Calculated properties

We ran transition-state theory on ωB97M-V//r2SCAN+rVV10 on the reaction O-[C10H23Si]* + MoO2Cl2 → O-MoOCl2(O[C10H23Si])* at a full inhibitor layer of (dimethylamino)dimethyl(octyl)silane (bound by SiMe2(nOct)(NMe2) + H* → SiC10H23* + C2H7N; 2.8 per nm²) on amorphous SiO2 surface bearing 4.1 OH groups per nm² (1.45 nm² cell, gas at 10 Pa) (remark: not checked against measurements; an unconfirmed saddle; one patch of a glass that a learned potential made; the product can fall back, so it assumes a further step that takes 1 s; the slab has a lower form; with estimated vibrations) and found that its common logarithm of the net per-site reaction rate in s⁻¹ at 250 °C, competition from other reactions ignored is -14.3, its common logarithm of the net per-site reaction rate in s⁻¹ at 400 °C, competition from other reactions ignored is -12.5 and its common logarithm of the net per-site reaction rate in s⁻¹ at 550 °C, competition from other reactions ignored is -12.6.
We ran transition-state theory on rev-vdW-DF2//r2SCAN+rVV10 on the reaction O-H* + SiMe3(NMe2) → O-SiMe3* + HNMe2 (SiMe3(NMe2) = (dimethylamino)trimethylsilane) on aminated monoclinic HfO2(001), with 3.8 bridging NH2 and 3.8 bridging OH per nm² (1.06 nm² cell, gas at 10 Pa) (remark: this method missed its lab check on sticking probabilities; an approximate top, which may be no true saddle; the slab has a lower form; with estimated vibrations) and found that its common logarithm of the net per-site reaction rate in s⁻¹ at 150 °C, competition from other reactions ignored is -20.2.